Simulation summary

an O vacancy with added H near the interface of Al2O3 on GaN(0001), 1.1 Å into the amorphous Al2O3 from interface 1, the Ga face, (0001), of GaN against Al2O3; r²SCAN (remark: one site in one model; includes a wider rearrangement of the stack; a lower structure may be missing; the passivant doesn't stay bonded at the defect; not checked against measurements); binding energy (positive if bound) relative to interstitial H 5.1 Å into the amorphous Al2O3 (Fermi level at the VBM of GaN) -1.36 eV